DFT results

According to DFT-r2SCAN, the (0001) face of Pd2Se3 (R-3c, #167) (d_slab = 8.2 Å) has a mean nearest-neighbour (NN) spacing of 2.533 Å, a vertical distance between the film's topmost and bottommost nuclei of 5.564 Å and a min. internuclear distance of 2.508 Å. At the DFT-r2SCAN level, a neutral Ni antisite on the Fe site (next to 9 Fe and 3 Mn) in MnFe2Ni (P3m1, #156) (36-atom simulation cell) (remark: doubtful: the cells may differ in a second way, such as a distortion that only some of them made, so their differences needn't come from the stated change) shows an average nearest-neighbor outward relaxation at the defect site of -0.003 Å and a maximum host-atom displacement of 0.089 Å.